Simulation summary

Within r2SCAN, a (110)-oriented surface of Ca6SnSbO2 (No. 225) is found to have a workfunction of 2.9 eV.
Within r2SCAN, the (110) surface of LaNiGe2 (Cmcm) (no spin) is found to have a workfunction of 3.0 eV.
A (100)-oriented surface of RhH (No. 225) was studied in r2SCAN, where its workfunction equals 4.9 eV.
Within r2SCAN, the (010) surface of Lu3Ir (Pnma) is found to have a workfunction of 2.9 eV.
The (011) surface of Dy2NiSi2 (Immm) was studied in r2SCAN, where its workfunction equals 3.0 eV.
Within r2SCAN, a (111)-oriented surface of Y2NiCu (No. 225) (NM calculation) is found to have a workfunction of 3.0 eV.
Within r2SCAN, the (001) surface of SrSc5Ru4 (P4/nmm) is found to have a workfunction of 2.5 eV.
A (100)-oriented surface of PtHg2 (No. 123) was studied in PBE, where its workfunction equals 4.3 eV.
The (0001) surface of LiHf2Te3 (P63/mmc) was studied in r2SCAN+rVV10, where its workfunction equals 2.7 eV.
A (010)-oriented surface of La4NiC (No. 63) (NM calculation) was studied in r2SCAN, where its workfunction equals 2.5 eV.
A (101)-oriented surface of CsPt2Zn2 (No. 139) was studied in r2SCAN+rVV10, where its workfunction equals 3.8 eV.
The (110) surface of AcPdAlSi2 (I4mm) was studied in r2SCAN, where its workfunction equals 3.8 eV.
Within r2SCAN, a (10-10)-oriented surface of Ba4RhPt3 (No. 164) is found to have a workfunction of 1.6 eV.
Within r2SCAN, a (11-1)-oriented surface of Ba2Pd2Zn (No. 15) is found to have a workfunction of 2.3 eV.
Within PBE, a (112)-oriented surface of alpha-ThSi2 is found to have a workfunction of 3.8 eV.
Within PBE, the (100) surface of ZrAs (Fm-3m) is found to have a workfunction of 3.8 eV.
Within PBE, a (111)-oriented surface of La3Al (No. 221) is found to have a workfunction of 3.0 eV.
Within r2SCAN, the (0001) surface of hcp Ag (P63/mmc) is found to have a workfunction of 4.4 eV. Experiment gives Ag (Fm-3m) a work function of 4.7 eV (clean surface).
The (101) surface of ZrIn3 (I4/mmm) was studied in r2SCAN+rVV10, where its workfunction equals 4.3 eV.
A (10-12)-oriented surface of LaMgSi (No. 194) was studied in r2SCAN, where its workfunction equals 3.5 eV.
Within r2SCAN+rVV10, a (102)-oriented surface of YRhZn (No. 62) is found to have a workfunction of 3.5 eV.
The (001) surface of ThCr2Si2-type KNi2Se2 (I4/mmm) (no spin) was studied in PBE, where its workfunction equals 1.5 eV.
A (001)-oriented surface of LaMg2PdSi (No. 139) was studied in r2SCAN, where its workfunction equals 2.5 eV.
A (110)-oriented surface of orthorhombic OsB2 (No. 59) was studied in r2SCAN+rVV10, where its workfunction equals 5.6 eV.
A (210)-oriented surface of Rh2Si (No. 62) was studied in r2SCAN, where its workfunction equals 4.9 eV.
Within r2SCAN, a (0001)-oriented surface of CaBeSi (No. 194) is found to have a workfunction of 1.7 eV.
A (101)-oriented surface of CaPtZn (No. 62) was studied in r2SCAN, where its workfunction equals 2.9 eV.
Within r2SCAN+rVV10, the (110) surface of half-Heusler NbRuSb (F-43m) is found to have a workfunction of 4.2 eV.
A (001)-oriented surface of NaHf4Tc3Pd2 (No. 123) was studied in r2SCAN, where its workfunction equals 2.2 eV.
A (11-20)-oriented surface of BaNiP (No. 194) (NM calculation) was studied in PBE, where its workfunction equals 2.8 eV.
Within r2SCAN, a (111)-oriented surface of LaMg2Ge2 (No. 123) is found to have a workfunction of 3.8 eV.
A (0001)-oriented surface of Nb4Hg2C3 (No. 164) was studied in r2SCAN+rVV10, where its workfunction equals 4.5 eV.